Computed values

r2SCAN run on La3NiAlS7 (space group P63), (10-10) surface, ending in S over 2 Ni, from the bulk band edges finished: VBM depth below vacuum = 6.28 eV
r2SCAN with HSE06 band edges run on Ag4P2S7 (space group C2/c), interstitial Ag finished: 300 K emission peak width (FWHM) for capture of a VBM hole by the -1 charge state = 0.41 eV
r2SCAN run on Si, Sn–F complex (Sn_Si–F_i) finished: metastable ε(+/0) − E_v = 0.71 eV, metastable ε(0/-) − E_v = 0.19 eV
r2SCAN with HSE06 band edges run on As2 O6 Sr1 (space group P-31m, trigonal), Ni at the As position, in the growth limit that most favours this defect finished: formation energy ΔE_f with the Fermi level at the center of the bandgap = 1.82 eV